According to r2SCAN, LaAl [Cmcm] (non-spin-polarized) has a V/N of 30 Å3/atom.
At the r2SCAN level, YCo [P6_3/mmc] shows a maximum local moment m_max of 1.62 μ_B, a magnetisation μ_0M of 0.00 T, an absolute DOS spin polarization at E_F of 0.0 % and a FM stabilisation energy against the most favourable competing order of -23 meV per magnetic atom. In the lab, YCo (amorphous) shows a saturation moment per atom of 0.3 μB (film, 4.2 K).
According to r2SCAN, BaRh2Pb3 [P6/mmm] has a crystallographic density D_x of 10.34 g/cm³, a ΔE vs. competing phases of 201 meV atom⁻¹, an atomisation energy per atom of 3.77 eV/atom and a density of states at the Fermi level of 0.76 per eV per atom.
At the r2SCAN level, Sc2Pt2Ge [P4/mbm] shows a magnetization M of 0.0 μ_B/atom.
According to r2SCAN, Gd2Pd5Pt [P4/mmm] has a crystallographic density D_x of 12.40 g/cm³, a ΔE vs. competing phases of 2 meV atom⁻¹, an atomisation energy per atom of 5.16 eV/atom and a density of states at the Fermi level of 0.41 per eV per atom.
At the HSE06 level, C4S6 [P-1] shows a theoretical band gap of 1.4 eV.
At the r2SCAN level, NbMnRh2 [Fm-3m] shows a crystallographic density D_x of 9.74 g/cm³, a ΔE vs. competing phases of -10 meV atom⁻¹, an atomisation energy per atom of 5.60 eV/atom and a density of states at the Fermi level of 0.79 per eV per atom.
At the PBE level, Sr3Ge2N2 [P21/m] shows a crystallographic density D_x of 4.56 g/cm³, a ΔE vs. competing phases of -10 meV atom⁻¹, an atomisation energy per atom of 3.92 eV/atom and a density of states at the Fermi level of 0.16 per eV per atom.